Computed values

Within DD-PBE0 on HSE06 geometries, the (W_Hf–La_Hf) defect complex in m-hafnium oxide (charge -2, spin 3/2, about C1 symmetry, nucleus: O with 1 Hf at 2.02 Å, 1 W at 2.03 Å and 1 La at 2.24 Å, 2.03 Å from the atom with the most spin) is found to have a Fermi contact hyperfine coupling a_iso of ¹⁷O of 1.59 MHz, an A_dip(¹⁷O) (A∥ = A_iso + 2A_dip) of 1.78 MHz, a quadrupolar coupling constant χ of oxygen-17 of -2.81 MHz and a spin density integrated over the atom's Voronoi cell of 0.107 electrons.